DFT results

ReB2-type WB2(10-10), 7.6 Å slab by DFT (PBEsol) -> DOS within ~0.2 eV of EF 0.289 states/eV per atom
Ag3Au4La2(001) (Fmmm), 21.7 Å slab by r2SCAN meta-GGA -> DOS within ~0.2 eV of EF 0.497 states/eV per atom
InPdTiZr(110) (P4mm), 12.8 Å slab by HSEsol -> DOS within ~0.2 eV of EF 0.612 states/eV per atom
Ca2Cu3, (10-10) film, about 11 Å thick by WC (remark: doubtful) -> DOS within ~0.2 eV of EF 0.557 states/eV per atom
CaPtAl2, (11-20) film, about 9 Å thick (on the ordered crystal's own axes), with Mg for the outermost Al by HSE06 hybrid DFT -> DOS within ~0.2 eV of EF 0.444 states/eV per atom
PdRhScMg(110) (F-43m), 8.9 Å slab by HISS (remark: doubtful) -> DOS within ~0.2 eV of EF 0.387 states/eV per atom
YBiSe (P4/nmm), (100) surface, 10.6 Å film by HSE06 hybrid DFT (remark: doubtful) -> DOS within ~0.2 eV of EF 0.220 states/eV per atom
UOSe (P4/nmm) by r2SCAN meta-GGA (remark: doubtful) -> DOS within ~0.2 eV of EF 1.198 states/eV per atom, spin polarization near the Fermi level 99.98 %
Y2Mg3 (P4/mmm) by r2SCAN+D3(BJ)-ATM -> DOS within ~0.2 eV of EF 0.764 states/eV per atom
Al3Ag4 (Cm) by DFT (PBEsol) -> DOS within ~0.2 eV of EF 0.315 states/eV per atom
TmCo2B2C (I4/mmm), (100) surface, 6.9 Å film by DFT (PBEsol) -> DOS within ~0.2 eV of EF 1.810 states/eV per atom, spin polarization near the Fermi level -77.87 %, largest local spin magnetic moment μ_spin 1.512 μB
Sn3Au2(0001) (P6_3/mmc), 6.6 Å slab by r2SCAN meta-GGA -> DOS within ~0.2 eV of EF 0.509 states/eV per atom
Au2YbSi2, film with its surfaces parallel to the (100) planes, about 11 Å thick, with nickel in place of the outermost gold by DFT (PBEsol) (remark: doubtful) -> DOS within ~0.2 eV of EF 1.505 states/eV per atom
CuSr(11-20) (R-3m), 6.4 Å slab by optB88-vdW -> DOS within ~0.2 eV of EF 0.626 states/eV per atom
Ga2IrO6(010) (Pnnm), 10.3 Å slab by r2SCAN meta-GGA -> DOS within ~0.2 eV of EF 0.481 states/eV per atom
In2Au(311) (Fm-3m), 5.9 Å slab by HSE06 hybrid DFT -> DOS within ~0.2 eV of EF 0.473 states/eV per atom